DFT-HSE06 predicts that Rb3AuPb4 (space group Pmmn) has a computed minimum vertical gap between the valence and conduction bands of 0.88 eV, a computed Eg (with SOC) of 0.72 eV and a computed direct band gap with SOC of 0.83 eV.
r²SCAN+rVV10 gives BaPb4Cl10 (space group R-3m) a first-neighbor distance r(Pb–Cl) of 2.97 Å and a first-neighbor distance r(Ba–Cl) of 3.10 Å.
DFT-HSE06 gives NaNi4(CO3)3(OH)3·3H2O (space group P63) a maximum absolute site-projected moment within Ni spheres of 1.72 Bohr magnetons.
r²SCAN+rVV10 gives RbCuHfTe2S (space group Cmcm) an energy above the ground-state hull of 29 meV atom⁻¹, a cohesive energy Ec of 4.36 eV atom⁻¹, a ρ_calc of 6.38 g/cm^3 and a formation energy with SOC of -1.067 eV atom⁻¹.
DFT-r2SCAN predicts that NbRhIrIn (space group I-4m2) has an absorption cross section per particle volume (C_abs/V) for a small sphere immersed in water, 400 to 700 nm of 7.6 μm²/μm³ and an absorption cross section per particle volume (C_abs/V) for a small sphere immersed in water, 700 to 1350 nm of 3.7 μm²/μm³.
DFT-r2SCAN predicts that HfZrPdAg (space group P4mm) has a wavelength of the reflectance dip of 580 nm and a dip reflectivity R_dip of 49 %.
DFT-r2SCAN predicts that PrPmO2(O2) (space group Cm) (remark: 4f levels left out) has a computed band-gap energy of 4.04 eV.
r²SCAN+rVV10 gives HfS3 (space group P21/m) a 5d-projected electron count per Hf site in the occupied bands of 2.7, a 3p-projected electron count per S site in the occupied bands of 4.4 and an occupied S 3p band center relative to the valence band maximum of -2.91 eV.
r²SCAN+U gives U3O7S (space group Pm) a ΔHf of -3.06 eV atom⁻¹.
r²SCAN shifted to the HSE06 gap predicts that 1212-type TlSr2YCu2O7 has a RI at 589 nm (polarization ⊥ c) of 2.61 and a refractive index n in the crystallographic c direction at λ = 589 nm of 2.39.
DFT-r2SCAN predicts that CuMgF5 (space group P21/c) has a computed minimum vertical gap between the valence and conduction bands of 1.71 eV.
r²SCAN+rVV10 gives CuGaI2Br2 (space group P1) an average QTAIM charge of Cu of 0.47 e, an average QTAIM charge of Ga of 1.19 e, an average QTAIM charge of I of -0.33 e and an average QTAIM charge of Br of -0.50 e.
DFT-r2SCAN gives BaPdSnGe2 (space group I4mm) a 5d-projected local density of states at the Fermi level per eV per barium atom of 0.22, a 4d-projected local density of states at the Fermi level per eV per palladium atom of 0.21, a 5s-projected local density of states at the Fermi level per eV per tin atom of 0.034, a 5p-projected local density of states at the Fermi level per eV per tin atom of 0.27, a 4s-projected local density of states at the Fermi level per eV per germanium atom of 0.052 and a 4p-projected local density of states at the Fermi level per eV per germanium atom of 0.40.
DFT-r2SCAN gives Y2Ni4IrGa3 (space group P-4m2) a 4s-projected electron count per Ga site in the occupied bands of 1.2, a centroid of the occupied Ga 4s PDOS (EF = 0) of -7.20 eV, a 4p-projected electron count per Ga site in the occupied bands of 2.5 and a centroid of the occupied Ga 4p PDOS (EF = 0) of -3.14 eV.
r²SCAN+rVV10 shifted to the HSE06 gap gives RbTlCuCl5 (space group C2/c) a computed absorption onset relative to the band gap of 0.07 eV, a threshold energy for direct absorption of 10 per micrometer of 1.10 eV, an α_direct at λ = 589 nm of 33 per μm and a theoretical maximum power conversion efficiency of a 0.5 μm thick solar cell from direct absorption of 24.7 %.
r²SCAN shifted to the HSE06 gap predicts that CsPdGaF6 (space group P312) has a RI at 589 nm (polarization ⊥ c) of 1.49 and a refractive index n in the crystallographic c direction at λ = 589 nm of 1.46.
DFT-r2SCAN predicts that Y3NiSn5 (space group P-62m) has a g(EF) of 0.63 per eV per atom.
DFT-r2SCAN gives SrLa3Mg4 (space group Pmmm) a g(EF) of 0.91 per eV per atom.
DFT-r2SCAN predicts that La4ScZn5 (space group P4/mmm) has a CIELAB lightness L* of 82, an a* value of 0.00, a b* coordinate in CIELAB colour space of -2 and a CIELAB chroma C* of 2.
r²SCAN+rVV10 predicts that KTlSrCl6 (space group P-31c) has an occupied Cl 3p band center relative to the valence band maximum of -0.84 eV.
r²SCAN+rVV10 predicts that Cs3NbCl7 (space group P4/mbm) has a 5p-projected electron count per Cs site in the occupied bands of 6.0, an occupied Cs 5p band center relative to the valence band maximum of -8.13 eV, a 4d-projected electron count per Nb site in the occupied bands of 3.5, a 3p-projected electron count per Cl site in the occupied bands of 5.5 and an occupied Cl 3p band center relative to the valence band maximum of -3.54 eV.
DFT-r2SCAN predicts that MgAg7 (space group Fm-3m) has a stiffness matrix element C11 of 113 GPa, a stiffness matrix element C12 of 86.9 GPa and a stiffness matrix element C44 of 43.9 GPa.
r²SCAN+U gives MnF3 (space group P4/m) a Js of 0.79 T.
r²SCAN+rVV10 predicts that Fr4AuI3 (space group Cmmm) has a ΔHf of -1.30 eV atom⁻¹.